Within PBEsol, the (10-10) surface of Al2InGa3Sb6 in P31m (6.6 Å film) is found to have an electron affinity (EA) of 4.51 eV.

A (11-20) slab of MgScAlO4 (magnesium scandium aluminum oxide) in R3m (thickness t = 8.2 Å) was studied in revPBE, where its electron affinity (EA) equals 1.55 eV.